First-principles data

KLi$_2$F$_3$ (No. 71), at 4.5 GPa; r²SCAN+D3(BJ) (remark: doubtful); m$_h$* (harmonic average over directions) 3.027 mₑ
CaSrZr2O6 (Cmmm); DFT (r2SCAN); m$_h$* (harmonic average over directions) 1.271 mₑ